First-principles data

Formula; Symmetry; Case; Functional; Remark; Result
Ni4MnY2As3; P-4m2; using the Y2MnNi4P3 cell parameters; LDA; -; "density of states within about 0.2 eV of the Fermi level 0.609 states/eV per atom; spin polarisation near the Fermi level 8.32 %; largest spin moment on one atom 2.570 μB"
Al3NiPt2; Fmmm; -; PBEsol; -; formation energy -0.6 eV/atom
SnFe3Se2; P6_3/mmc; -; rVV10; -; formation energy 0.1 eV/atom
CrMnTiO6; P312; +2.4% [0001]/[1-100] shear strain; SevenNet-l3i5 (machine-learned potential); "not the ground state; doubtful: the cells may differ in a second way, such as a distortion that only some of them made, so their differences needn't come from the stated change"; "energy relative to the unstrained cell 0.950 meV/atom; shear stress 1.695 GPa"